According to r2SCAN+rVV10, KGaBr4 in R3c has a distance to the next valence band of 0.00 eV.
At the r²SCAN level, KCu4(PO4)3 in P-1 shows an electron mass (at 8° from b) of 27 m_e.
At the r²SCAN level, RaReH9 in P63/mmc shows a hole mass (in the ab plane) of 1.9 m_e and a hole mass (along c) of 1.1 m_e.
According to r²SCAN, VPd2Pt6 in C2/m has a mean Bader charge (V) of 1.31 e, a mean Bader charge (Pd) of -0.08 e and a mean Bader charge (Pt) of -0.19 e.